First-principles data

We ran PBE+U on Ba3VMn2O9 in R-3m and found that its lattice constant a is 5.786 Å and its lattice constant c is 21.48 Å. We ran DFT-PBE on Ba1 Ca1 O6 Ti1 Zr1 in F-43m and found that its volume is 13.5 Å³ per atom. When Ga2O3 in Pna21 (on the lattice of Al2O3) is calculated with DFT-HSE06, the computed smallest direct gap is 5.453 eV. Experimentally, unstrained Ga2O3 (ε (κ), Pna21) has a smallest direct gap of 5.0 eV. When S1 Ta1 Te1 in P-6m2 (lattice parameters set to ReSTe values) is calculated with PBE+D3(BJ), the density of states within about 0.2 eV of the Fermi level is 0.934 states/eV per atom.